Task: estimate the SevenNet-0 (machine-learned potential) result for Ga1 U1 Zn1 (No. 194).
Answer: bulk modulus 89 GPa